tetragonal intermetallic Nb<sub>2</sub>Fe(100) surface (space group I4/mmm), slab thickness = 7.8 Å
functional: r2SCAN
near-Fermi-level density of states (DOS, window half-width ≈ 0.2 eV): 0.980 states/eV per atom
spin polarization near the Fermi level: 8.51 %
maximum local spin moment: 2.882 μB